DFT results

PBEsol run on BaNdPt4 (F-43m, No. 216) finished: density ρ = 14.99 g cm⁻³, avg. NN distance rNN = 2.902 Å, lattice parameter a = 7.777 Å, average of the 16 shortest interatomic distances from the Nd site = 3.259 Å
PBEsol run on AgNi3In (P-1) (remark: doubtful) finished: density of states within about 0.2 eV of the Fermi energy = 1.010 states/eV per atom
EV93 run on B20 manganese silicide, +1% uniaxial strain along [001] finished: density of states within about 0.2 eV of the Fermi energy = 0.524 states/eV per atom, spin polarisation near the Fermi level = -67.89 %, largest on-site spin moment = 1.074 μ_B; vs experiment: unstrained MnSi (B20, P213): ordered moment 0.4 μB (for Mn, approximate, helical ordered state)
PBEsol run on CrHf2N4Ti (Pmm2, No. 25) finished: E_f = -1.60 eV per atom
Stillinger-Weber (force field) run on Cd2Hg2STe3 (P1, No. 1) finished: bulk elastic modulus = 47 GPa
rVV10 run on C15H7Cl2N4O2 (P2_1/c, No. 14), at 2 GPa finished: min. optical phonon freq. at Γ (imag. as negative) = 28.95 cm-1
r2SCAN run on CdY (Pm-3m) finished: calculated Eg = 0.00 eV
WC run on ferruccite (sodium borofluoride) (Cmcm, No. 63), +1.2% uniaxial strain along [001] finished: calculated Eg = 8.10 eV
r2SCAN run on KSrSb (P63/mmc) finished: elastic stiffness c13 = 13.61 GPa, elastic stiffness c33 = 41.55 GPa, elastic stiffness c44 = 21.84 GPa, Poisson's ratio (Voigt–Reuss–Hill average) = 0.231, longitudinal wave speed cL in a polycrystal = 3.612 km/s, polycrystalline transverse sound velocity = 2.137 km/s
r2SCAN run on Al6MoRu2 (Fmmm, No. 69), -1% biaxial strain in the (001) plane finished: cell volume per atom = 14.0 Å^3/atom
PET-OMat-S (machine-learned potential) run on GaSe2Y3 (Immm, No. 71) finished: cell volume per atom = 24.7 Å^3/atom
GW (G0W0 from r²SCAN) run on Ba2CdSeO6 (Fm-3m) finished: calculated Eg = 1.64 eV
BEEF-vdW run on CoHf2Mg (F-43m, No. 216) finished: min. optical phonon freq. at Γ (imag. as negative) = 70.15 cm-1
r2SCAN run on TaNb5C6 (R32), -1.5% biaxial strain in the (0001) plane finished: cell volume per atom = 12.8 Å^3/atom
r²SCAN+D3(BJ) run on C2H4N2Se2 (P2_1/c, No. 14) (remark: doubtful) finished: directional harmonic mean hole mass ⟨1/mh*⟩⁻¹ = 1.281 m_0
PBEsol run on AlPd6Sb (Amm2, No. 38) finished: cell volume per atom = 15.0 Å^3/atom